| compound | symmetry | case | theory | remark | result |
|---|---|---|---|---|---|
| S<sub>8</sub>SnTi<sub>2</sub>Zr | #10 | Nb substituting for Sn, 1 in every 4 substituted | HSE06+D3(BJ) | doubtful: it includes the strain energy of another functional's geometry | ΔE<sub>sub</sub> -1.81 eV |
| Mo<sub>4</sub>Ta<sub>4</sub>W<sub>3</sub>(110) | #12 | 8.9 Å thin film | r2SCAN | - | nearest-neighbor distance averaged over all atoms 2.653 Å; film thickness (nucleus to nucleus) 8.028 Å; minimum nearest-neighbour distance 2.561 Å |
| BiNiTe(11-20) | #156 | 16.0 Å thin film | r2SCAN | - | nearest-neighbor distance averaged over all atoms 2.539 Å; film thickness (nucleus to nucleus) 14.39 Å; minimum nearest-neighbour distance 2.424 Å |
| NbVRu2 | P4/mmm | (110) surface, 8.2 Å film | r2SCAN+rVV10 | - | work function Φ 4.78 eV |
| As<sub>2</sub>LaPt<sub>2</sub>Sr | #164 | - | r2SCAN+SOC | doubtful: it includes the strain energy of another functional's geometry | E<sub>form</sub> -1.31 eV/atom |
| AlCa<sub>2</sub>Ga<sub>4</sub>Zn<sub>3</sub> | #115 | neutral interstitial Ca, simulation box of 30 atoms | HSE06 | - | DOS near E<sub>F</sub> (about ±0.4 eV) 0.197 states/eV per atom |
| theta-Al<sub>2</sub>Cu | - | neutral Al on the Cu site, simulation box of 24 atoms | LAK | - | DOS near E<sub>F</sub> (about ±0.4 eV) 0.296 states/eV per atom |
| Ge<sub>2</sub>Sn(100) | #12 | 6.3 Å slab, dangling bonds saturated with H | r2SCAN | - | slab thickness between the outermost non-H nuclei 4.092 Å; d<sub>min</sub> (non-H atoms only) 2.442 Å |
| Ag<sub>6</sub>AlMg<sub>5</sub> | #12 | neutral missing Mg atom (site 1 of 3), simulation box of 24 atoms | MVS | - | DOS near E<sub>F</sub> (about ±0.4 eV) 0.261 states/eV per atom |
| ZnCdHg2Te4 | P-42m | - | r2SCAN | - | mean atomic volume 33.6 Å³/atom |
| Lu<sub>2</sub>O<sub>2</sub>S | #164 | neutral missing O atom, simulation box of 30 atoms | HSE06 | - | mean radial displacement of the defect's first coordination shell (positive outward) 0.033 Å; maximum host-atom displacement 0.038 Å |
| AlInSc<sub>4</sub> | #38 | - | PBEsol | - | mean atomic volume 21.5 Å³/atom |
| TiAlN | I-4m2 | neutral Ti-on-Al antisite, 30-atom cell | r2SCAN | - | mean radial displacement of the defect's first coordination shell (positive outward) 0.074 Å; maximum host-atom displacement 0.161 Å |
| CSi<sub>7</sub>(100) | #121 | 5.2 Å thin film | r2SCAN | - | E<sub>surf</sub> 1.67 J m⁻² |
| Au<sub>3</sub>CuNi<sub>5</sub> | #44 | - | EAM (force field) | - | mean atomic volume 13.1 Å³/atom |
| MoReS<sub>3</sub>Se | #8 | 2D form, 1-layer slab | r2SCAN+SOC | doubtful | work function Φ 4.29 eV |
| NiCu7Zn4 | P-1 | - | r2SCAN | - | DOS near E<sub>F</sub> (about ±0.4 eV) 0.321 states/eV per atom |
| Ba2Sr6Ca | C2/m | (100) surface, 6.2 Å film | r2SCAN | - | work function Φ 2.46 eV |
| B<sub>3</sub>GaN<sub>4</sub> | #215 | - | HSE06+BSE | - | index of refraction at 589 nm (excitons included) 2.216 |
| SrPd6Sb4 | P-6m2 | neutral Pd-on-Sb antisite (9-fold site), 33-atom cell | GAM | - | DOS near E<sub>F</sub> (about ±0.4 eV) 0.550 states/eV per atom |
| Sn2Si3 | I-4m2 | Ge substituting for Sn (site 2 of 3), 1 in 12 | PBEsol | - | ΔE<sub>sub</sub> -0.21 eV |
| YbIn | Pm-3m | neutral Xe interstitial, 32-atom cell | HISS | - | DOS near E<sub>F</sub> (about ±0.4 eV) 0.384 states/eV per atom |
| Mn2TiCrTe6 | R3 | Sn substituting for Mn (next to 6 Te and 1 Ti), 1 in 8 | r2SCAN | - | DOS near E<sub>F</sub> (about ±0.4 eV) 0.455 states/eV per atom; spin polarization near the Fermi level 7.56 %; total spin magnetic moment of the cell 7.227 μB; highest spin magnetic moment among all atomic sites 4.313 μB |
| Hg<sub>4</sub>MgSTe<sub>4</sub>(100) | #44 | 9.1 Å thin film | PET-OMat-S (machine-learned potential) | - | E<sub>surf</sub> 0.14 J m⁻² |
| Ba2Pt2Al | R-3m | (11-20) surface, 8.7 Å film | r2SCAN+SOC | - | work function Φ 2.37 eV |
| Ag<sub>5</sub>La<sub>2</sub>Zn<sub>3</sub> | #5 | - | r2SCAN | - | mean atomic volume 21.4 Å³/atom |
| ScZn<sub>2</sub>(10-10) | #194 | 13.5 Å thin film | optPBE-vdW | doubtful: it includes the strain energy of another functional's geometry | E<sub>surf</sub> 1.26 J m⁻² |
| Co<sub>5</sub>NiPd<sub>2</sub> | #160 | Al substituting for Co (site 2 of 5), Al doping level: 5% | r2SCAN | doubtful: differences from other cells or methods may come from unequal k-meshes, smearings or other settings | total spin magnetic moment of the cell 38.55 μB |
| Al<sub>3</sub>GaPSb<sub>3</sub> | #6 | Si substituting for Al (site 1 of 3), 1 in every 12 substituted | r2SCAN | - | calculated maximum gap around the Fermi energy 0.651 eV; calculated E<sub>LUMO</sub> − E<sub>HOMO</sub> 0.000 eV |
| Au<sub>3</sub>Bi<sub>2</sub>In<sub>2</sub>(110) | #12 | 4.1 Å thin film | mBEEF | - | DOS near E<sub>F</sub> (about ±0.2 eV) 0.524 states/eV per atom |
| BaBi<sub>2</sub>CaLi<sub>2</sub> | #12 | - | LC-ωPBE | - | calculated E<sub>gap</sub> 4.52 eV |
| Sc2InSe | R-3m | (11-20) surface, 5.4 Å film | HSE06 | doubtful: it includes the strain energy of another functional's geometry | E<sub>surf</sub> 1.06 J m⁻² |